Simulation summary

With r2SCAN+rVV10, we obtain for C₁₄H₁₆AuS₆ (space group P1̄) an avg. Bader charge (Au) of 0.42 e, an avg. Bader charge (C) of -0.10 e, an avg. Bader charge (H) of 0.02 e and an avg. Bader charge (S) of 0.10 e.
Calculations on Ru₂O₂F₃ (space group C2/c) with r2SCAN yield an avg. Bader charge (Ru) of 1.81 e, an avg. Bader charge (O) of -0.86 e and an avg. Bader charge (F) of -0.63 e.